{"compound": "wurtzite AlAs (11-20) surface", "system": "film thickness 16.2 Å", "method": "PBE0@PBE", "theoretical electronic band gap [eV]": 2.84, "lab value": "bulk AlAs (F-43m): band gap 2.15 eV (300 K)"}
{"compound": "TiTaSi4 (110) surface", "space_group": "C2/m, No. 12", "system": "film thickness 10.3 Å", "method": "DFT-PBE", "mean density of states in a window of roughly ±0.2 eV centred on EF [states/eV per atom]": 0.491}
{"compound": "CdHgSSe (11-20) surface", "space_group": "R3m, No. 160", "system": "film thickness 4.3 Å", "method": "DFT-PBE", "conduction band minimum below the vacuum level [eV]": 4.12}
{"compound": "SnSi3 (10-10) surface", "space_group": "P-3m1, No. 164", "system": "H-terminated 14.0 Å slab", "method": "DFT-PBE", "surface energy referenced to the bulk and molecular H2 [J m⁻²]": 0.063}